{"compound": "Fe-Pt-Pd compound Fe4Pt2Pd3", "space_group": "C2/m, monoclinic", "system": "(001) face, 15.3 Å thick layer", "method": "EAM (force field)", "surface energy [J/m2]": 2.11}
{"compound": "potassium bismuth sulfide KBiS2", "space_group": "P-3m1, trigonal", "system": "neutral Bi on the S site, 36-site supercell", "method": "DFT (r2SCAN)", "largest spin moment on one atom [μB]": 0.256}
{"compound": "CuGaO6Si2", "space_group": "R3, rhombohedral", "method": "HSEsol", "calculated gap between filled and empty levels [eV]": 2.418}
{"compound": "calcium scandium molybdenum oxide Ca2ScMoO6", "space_group": "C2/m, monoclinic", "system": "substitutional N impurity at the O site (4-fold site), 16.7% N substitution", "method": "DFT (r2SCAN)", "net spin moment of the cell [μB]": 0.000, "largest spin moment on one atom [μB]": 0.000}
{"compound": "La-Ni compound La2Ni3", "space_group": "Cmce, orthorhombic", "system": "(110) face, 4.4 Å thick layer", "method": "vdW-DF", "density of states within about 0.2 eV of the Fermi level [states/eV per atom]": 0.970}
{"compound": "OSrTeZn", "space_group": "P6_3mc, hexagonal", "method": "DFT (PBEsol)", "elastic constant C13 [GPa]": 27.28, "elastic constant C33 [GPa]": 72.55, "elastic constant C44 [GPa]": 22.98, "Poisson's ratio (Hill average)": 0.285, "longitudinal speed of sound in a polycrystal [km/s]": 3.996, "transverse speed of sound in a polycrystal [km/s]": 2.192}
{"compound": "Nb-Mo-Sn compound Nb5MoSn2", "space_group": "P-4m2, tetragonal", "system": "neutral Nb vacancy (site 1 of 2), 32-atom supercell, referenced to the pure elements", "method": "MACE-MPA-0 (machine-learned potential)", "formation energy [eV]": 2.43}
{"compound": "rhodium copper selenide RhCuSe4", "space_group": "P2/m, monoclinic", "method": "DFT (PBEsol)", "elastic Debye temperature [K]": 264.4}